Simulation summary

Ga2Al3P3As2 in Imm2 by DFT-r2SCAN → static dielectric constant ε0 11
Zr2HfSiO8 in I-42m by DFT-r2SCAN → static dielectric constant ε0 20
scheelite-type barium tungsten oxide in I41/a, at p = 4.5 GPa by DFT-r2SCAN → static dielectric constant ε0 9; vs observed: BaWO4 (I41/a) at ambient pressure: static permittivity 8.2 (ceramic, microwave)
CaO3 in Aea2 by DFT-PBEsol → static dielectric constant ε0 10
ordered KNa0.5Li0.5Te in P-4m2 by DFT-r2SCAN → static dielectric constant ε0 9
GaLaLi2O4 in I-42m, at the lattice parameters of Li2LaAlO4 by DFT-PBEsol → static dielectric constant ε0 14
NiPtTi2Ge2 in R3m, under uniaxial strain of -2% in the [0001] direction by DFT-r2SCAN → static dielectric constant ε0 25
ordered K0.5Na1.5Te in P-4m2 by DFT-PBEsol → static dielectric constant ε0 8
NaH3N3C3O3Cl in R3m, -0.75% biaxial strain in the (0001) plane by DFT-PBEsol → static dielectric constant ε0 4
rubidium hydride (RbH) in P63/mmc by DFT-PBEsol → static dielectric constant ε0 7
cubic double perovskite strontium aluminum niobate, under uniaxial strain of +4.5% in the [111] direction by DFT-PBEsol → static dielectric constant ε0 36; vs observed: unstrained Sr2AlNbO6 (Fm-3m): static permittivity 19 (ceramic, at 8.3 GHz, sintered in oxygen)
chalcopyrite silver aluminium diselenide in I-42d, +2% strain along [100], no Poisson relaxation by DFT-PBEsol (remark: doubtful) → static dielectric constant ε0 10
Sc2MgSe2Te2 in P1, at the lattice parameters of MgGa2Se2Te2 by DFT-PBEsol → static dielectric constant ε0 11
AgKO2 in Cmcm by DFT-PBEsol → static dielectric constant ε0 7
Sr6Te2S3Se in C2 by DFT-PBEsol → static dielectric constant ε0 13
rubidium hexafluorotantalate(V) (RbTaF6) in Fm-3m by DFT-r2SCAN → static dielectric constant ε0 3
ordered CuBS1.5Se0.5 in C2, -1% isotropic strain within the (001) plane by DFT-r2SCAN → static dielectric constant ε0 9
MgRa2F6 in I4/mmm by DFT-r2SCAN → static dielectric constant ε0 11
ordered SnZnSe1.5Te0.5 in C2 by DFT-r2SCAN (remark: doubtful: it relaxed to a cell whose proportions differ from the given one's by over 8%) → static dielectric constant ε0 18
ordered Ba0.8Sr0.2O in I4/m, +2.25% shear deformation between [110] and [001] by r2SCAN+D4 → static dielectric constant ε0 49
ordered Mg0.4Cd0.6S in R3m, at p = 2 GPa by DFT-r2SCAN → static dielectric constant ε0 7
PbTi2O5 in Pmmn, at 3 GPa by DFT-r2SCAN → static dielectric constant ε0 43
ordered Mg0.2Zn0.8Se0.2Te0.8 in Imm2 by DFT-r2SCAN → static dielectric constant ε0 10
MgCa5S6 in C2/m by DFT-r2SCAN → static dielectric constant ε0 13